DFT results

With r2SCAN+U+rVV10 shifted to the HSE06 gap, we obtain for ZrVO2Cl2 (Pmm2) a calculated E_onset − E_g of 0.06 eV, a photon energy at which the direct absorption coefficient reaches 10 μm⁻¹ of 2.59 eV, a direct optical absorption coefficient α at λ = 589 nm of 0.00 per μm and an ideal solar conversion efficiency of a 0.5 micron thick PV cell without phonon-assisted absorption of 18.0 %.
With r2SCAN+rVV10 shifted to the HSE06 gap, we obtain for Rb2Cr2SnSe6 (C2/m) a calculated E_onset − E_g of 0.31 eV, a photon energy at which the direct absorption coefficient reaches 10 μm⁻¹ of 2.21 eV, a direct optical absorption coefficient α at λ = 589 nm of 1.1 per μm and an ideal solar conversion efficiency of a 0.5 micron thick PV cell without phonon-assisted absorption of 18.1 %.
Calculations on Tl3Bi2PuS6 (C2/m) with r2SCAN+rVV10 shifted to the HSE06 gap yield a calculated E_onset − E_g of 0.62 eV, a photon energy at which the direct absorption coefficient reaches 10 μm⁻¹ of 2.95 eV, a direct optical absorption coefficient α at λ = 589 nm of 0.34 per μm and an ideal solar conversion efficiency of a 0.5 micron thick PV cell without phonon-assisted absorption of 12.4 %.
With r2SCAN shifted to the HSE06 gap, we obtain for CeAl4C4 (I4/m) a calculated E_onset − E_g of 0.33 eV, a photon energy at which the direct absorption coefficient reaches 10 μm⁻¹ of 1.42 eV, a direct optical absorption coefficient α at λ = 589 nm of 55 per μm and an ideal solar conversion efficiency of a 0.5 micron thick PV cell without phonon-assisted absorption of 19.6 %.
Calculations on Bi2AlTe2BrCl4 (C2/c) with r2SCAN+rVV10 shifted to the HSE06 gap yield a calculated E_onset − E_g of 0.48 eV, a photon energy at which the direct absorption coefficient reaches 10 μm⁻¹ of 2.69 eV, a direct optical absorption coefficient α at λ = 589 nm of 2.2 per μm and an ideal solar conversion efficiency of a 0.5 micron thick PV cell without phonon-assisted absorption of 15.3 %.
Calculations on NiCr2S4 (C2/m) with r2SCAN shifted to the HSE06 gap yield a calculated E_onset − E_g of 0.07 eV, a photon energy at which the direct absorption coefficient reaches 10 μm⁻¹ of 1.71 eV, a direct optical absorption coefficient α at λ = 589 nm of 25 per μm and an ideal solar conversion efficiency of a 0.5 micron thick PV cell without phonon-assisted absorption of 28.4 %.
With r2SCAN+rVV10 shifted to the HSE06 gap, we obtain for CuGa2Se3Br (Cm) a calculated E_onset − E_g of 0.30 eV, a photon energy at which the direct absorption coefficient reaches 10 μm⁻¹ of 3.20 eV, a direct optical absorption coefficient α at λ = 589 nm of 1.6 per μm and an ideal solar conversion efficiency of a 0.5 micron thick PV cell without phonon-assisted absorption of 22.8 %.
Calculations on RbTiSe3 (P-1) with r2SCAN+rVV10 shifted to the HSE06 gap yield a calculated E_onset − E_g of 0.35 eV, a photon energy at which the direct absorption coefficient reaches 10 μm⁻¹ of 2.03 eV and an ideal solar conversion efficiency of a 0.5 micron thick PV cell without phonon-assisted absorption of 23.0 %.
Calculations on CaLa2Cu2O7 (I4/mmm) with r2SCAN shifted to the HSE06 gap yield a calculated E_onset − E_g of 0.52 eV, a photon energy at which the direct absorption coefficient reaches 10 μm⁻¹ of 2.23 eV, a direct optical absorption coefficient α at λ = 589 nm of 0.00 per μm and an ideal solar conversion efficiency of a 0.5 micron thick PV cell without phonon-assisted absorption of 13.8 %.
With r2SCAN shifted to the HSE06 gap, we obtain for Ca6Cu3N5 (P42mc) a calculated E_onset − E_g of 0.34 eV, a photon energy at which the direct absorption coefficient reaches 10 μm⁻¹ of 2.52 eV, a direct optical absorption coefficient α at λ = 589 nm of 0.29 per μm and an ideal solar conversion efficiency of a 0.5 micron thick PV cell without phonon-assisted absorption of 15.8 %.
With r2SCAN shifted to the HSE06 gap, we obtain for Li3Cu3MnO8 (R-3m) a calculated E_onset − E_g of 0.48 eV, a photon energy at which the direct absorption coefficient reaches 10 μm⁻¹ of 2.93 eV, a direct optical absorption coefficient α at λ = 589 nm of 0.00 per μm and an ideal solar conversion efficiency of a 0.5 micron thick PV cell without phonon-assisted absorption of 6.7 %.
Calculations on Tl2BaTcBr8 (P2/m) with r2SCAN+rVV10 shifted to the HSE06 gap yield a calculated E_onset − E_g of 0.19 eV, a photon energy at which the direct absorption coefficient reaches 10 μm⁻¹ of 2.19 eV, a direct optical absorption coefficient α at λ = 589 nm of 7.5 per μm and an ideal solar conversion efficiency of a 0.5 micron thick PV cell without phonon-assisted absorption of 21.0 %.
With r2SCAN+rVV10 shifted to the HSE06 gap, we obtain for HfS2I2 (C2/m) a calculated E_onset − E_g of 0.10 eV, a photon energy at which the direct absorption coefficient reaches 10 μm⁻¹ of 2.88 eV, a direct optical absorption coefficient α at λ = 589 nm of 0.00 per μm and an ideal solar conversion efficiency of a 0.5 micron thick PV cell without phonon-assisted absorption of 12.4 %.
Calculations on palladium(II) sulfite (P21/m) with r2SCAN+rVV10 shifted to the HSE06 gap yield a calculated E_onset − E_g of 0.33 eV, a photon energy at which the direct absorption coefficient reaches 10 μm⁻¹ of 3.02 eV, a direct optical absorption coefficient α at λ = 589 nm of 0.00 per μm and an ideal solar conversion efficiency of a 0.5 micron thick PV cell without phonon-assisted absorption of 7.5 %.
With r2SCAN+rVV10 shifted to the HSE06 gap, we obtain for BaCuTaS4 (P21/m) a calculated E_onset − E_g of 0.55 eV, a photon energy at which the direct absorption coefficient reaches 10 μm⁻¹ of 3.18 eV, a direct optical absorption coefficient α at λ = 589 nm of 0.00 per μm and an ideal solar conversion efficiency of a 0.5 micron thick PV cell without phonon-assisted absorption of 7.5 %.
With r2SCAN shifted to the HSE06 gap, we obtain for β-Ba3Ge4 (P42/mnm) a calculated E_onset − E_g of 0.22 eV, a photon energy at which the direct absorption coefficient reaches 10 μm⁻¹ of 0.69 eV, a direct optical absorption coefficient α at λ = 589 nm of 44 per μm and an ideal solar conversion efficiency of a 0.5 micron thick PV cell without phonon-assisted absorption of 5.7 %.